Simulation summary

Calculations on the neutral Rb vacancy in CsRbPdSe2 in #44 (35-atom cell, from the pure elements) with r²SCAN+D3(BJ) yield a ΔE_f of 2.68 eV.